Simulation summary

## Zn₃SeTe₂ (I4̄m2)
PBE0@PBE results
computed lowest direct bandgap: 2.691 eV

## MoCrSb₄ (P2/m)
revTPSS results
D(E) averaged from about 0.4 eV below to about 0.4 eV above EF: 0.728 states/eV per atom
highest spin magnetic moment among all atomic sites: 2.743 μB

## Mn₃Al (Fm3̄m)
MS2 results
remark: not the ground state
net magnetic moment μ: 1.0 μ_B/atom

## Ga₃B₃N₅As (P3m1)
DFT-LDA results
remark: doubtful
D(E) averaged from about 0.4 eV below to about 0.4 eV above EF: 0.113 states/eV per atom

## BaFe₂ZrO₆ (P4/mmm)
DFT (PBEsol) results
volume per atom: 11 Å³ per atom

## Mn3PtTe4 (C2/m), no spin
r2SCAN+rVV10 results
D(E) averaged from about 0.4 eV below to about 0.4 eV above EF: 0.944 states/eV per atom

## Sr₂OsGaO₆ (Fm3̄m)
DFT (PBEsol) results
remark: not the ground state
net magnetic moment μ: 0.3 μ_B/atom

## Na₄BaS₂Cl₂ (P4/mmm)
PW91 results
CBM effective mass: 0.38 mₑ

## MgHgS₂ (P4̄m2), -3.6% biaxial strain in the (001) plane
PET-MAD-S 1.6 (machine-learned potential) results
elastic strain energy: 9.137 meV/atom
average in-plane normal stress (+ tensile, − compressive): -1.755 GPa

## InPS₄ (I4̄), -2% biaxial strain in the (001) plane
DFT (PBE) results
static k value: 9

## HfSnSeS3, sheet, +1.6% uniaxial strain in its plane, at right angles to a shortest lattice vector, other dimensions held
revPBE results
electron affinity χ: 6.1 eV

## WPt₆Al₆ (Cm), -1% biaxial strain in the (001) plane
PET-OMat-S (machine-learned potential) results
elastic strain energy: 1.982 meV/atom
average in-plane normal stress (+ tensile, − compressive): -1.902 GPa

## HfZrNb₂O₈ (C222)
SevenNet-0 (machine-learned potential) results
volume per atom: 14 Å³ per atom

## NaFe₂O₃ (P3̄m1), +1.5% uniaxial strain along [1-100], other dimensions held
DFT (PBE) results
remark: not the ground state
net magnetic moment μ: 1.5 μ_B/atom

## In₇GaAs₈ (Pm)
DFT (PBE) results
volume per atom: 29 Å³ per atom

## strontium lanthanum gallate (I4mm), -1.5% biaxial strain in the (110) plane
DFT (PBEsol) results
length of lattice vector a: 3.837 Å
lattice parameter c: 12.29 Å
density: 6.612 g/cm3
mean NN distance: 2.083 Å
d_min(La–first shell): 2.322 Å
longest La–X distance (X = first-shell neighbor): 2.767 Å
experimental value: unstrained SrLaGaO4 (K2NiF4 type, I4/mmm): density 6.388 g/cm³

## LaCo₂GeSi (I4mm), -2.25% biaxial strain in the (110) plane
DFT (PBEsol) results
computed band-gap energy: 0.0 eV

## TiNbSi₂ (Pmmm), +1.5% uniaxial strain along [010]
DFT (PBEsol) results
D(E) averaged from about 0.2 eV below to about 0.2 eV above EF: 0.588 states/eV per atom
mean Fermi velocity ⟨vF⟩: 4.587 10⁵ m/s

## Mg3O2Se (P-3m1)
SevenNet-0 (machine-learned potential) results
modulus of rigidity (Hill average): 52.77 GPa
Hill-averaged Young's modulus: 136.6 GPa
elastic modulus C11: 175.3 GPa
elastic modulus C12: 92.66 GPa
elastic modulus C13: 64.36 GPa
elastic modulus C33: 203.2 GPa

## monoclinic gallia, +2% uniaxial strain along [010]
DFT (PBEsol) results
longest O–X distance (X = first-shell neighbor): 2.106 Å
mean transverse normal strain: -0.559 %

## TiV₂NbSi₄ (Pmm2)
r2SCAN meta-GGA results
density: 5.204 g/cm3
mean NN distance: 2.553 Å
length of lattice vector a: 3.265 Å
b-axis length: 7.712 Å
lattice parameter c: 4.498 Å
average distance from the V site to its 12 nearest neighbors: 2.754 Å

## lutetium orthotantalate (Pc)
RPBE results
E_form: -3.1 eV/atom

## TiAl2 (Cmmm), +1.2% uniaxial strain along [100]
PW91 results
D(E) averaged from about 0.2 eV below to about 0.2 eV above EF: 0.462 states/eV per atom

## PbTiO₂Se (P4/mmm)
SevenNet-l3i5 (machine-learned potential) results
K0: 101 GPa